First-principles data

formula & symmetry & case & theory & volume [Å³ per atom] \\
\hline
RuIr & No. 51 & - & r2SCAN+rVV10 & 13.8 \\
LaAgIn5 & P4/mmm & - & PBEsol+D3(BJ) & 23.8 \\
C14 Be$_2$Mo & - & - & optPBE-vdW & 10.5 \\
CsKCd$_2$SPo$_2$ & No. 8 & (001) in-plane biaxial strain of +2.4% & r2SCANh & 38.3 \\